DFT results

Compound & Space group & Case & Method & Remark & Result \\
\hline
Co3N & P6322 & spins alternating (0001) planes & LAK & - & total magnetic moment per atom 0.00 μ_B/atom \\
Al$_{6}$Fe$_{5}$Mn & P4/mmm & +2.25% shear strain between [110] and [001] & DFT (PBEsol) & - & D(E) averaged from about 0.4 eV below to about 0.4 eV above E$_{F}$ 1.081 states/eV per atom; spin polarization near E$_{F}$ -58.53 %; largest atomic spin magnetic moment 2.085 Bohr magnetons; strain energy E$_{s}$ 2.778 meV atom⁻¹; shear stress 3.345 GPa \\
KZnP & P-6m2 & - & r2SCAN meta-GGA & - & c$_{33}$ 57.10 GPa; c$_{44}$ 16.18 GPa; ν$_{VRH}$ 0.216; polycrystalline longitudinal sound velocity 5.094 km/s; transverse elastic wave velocity in the polycrystal 3.066 km/s; θ$_{D}$^el 348.7 K \\
Al$_{4}$CuRu & P4/mmm & +2.25% biaxial strain in the (001) plane & DFT-LDA & doubtful & strain energy E$_{s}$ 7.708 meV atom⁻¹ \\
HgPb$_{3}$Te$_{4}$ & P4/mmm & at 2 GPa & r2SCAN meta-GGA & - & a-axis lattice constant 4.483 Å; cell length c 12.72 Å; D$_{calc}$ 8.656 g cm⁻³; mean distance to the closest neighbouring atom 3.142 Å; smallest first-neighbour distance of mercury 3.127 Å; longest Hg bond length in the first coordination shell 3.170 Å \\
Sr3Al & P4/mmm & - & DFT-LDA & - & lowest zone-centre optic mode frequency (negative when imaginary) 68.71 1/cm \\
Pt5CuSi & P4/mmm & on the lattice of Pt5AgSi & HSE06 hybrid DFT & - & D(E) averaged from about 0.2 eV below to about 0.2 eV above E$_{F}$ 0.592 states/eV per atom; Voigt–Reuss–Hill shear modulus 61.77 GPa; VRH Young's modulus 166.3 GPa; c$_{11}$ 249.0 GPa; c$_{12}$ 167.6 GPa; c$_{13}$ 139.8 GPa \\
Hg$_{5}$Se$_{4}$Te & Immm & - & vdW-DF2 & doubtful & D(E) averaged from about 0.2 eV below to about 0.2 eV above E$_{F}$ 0.558 states/eV per atom \\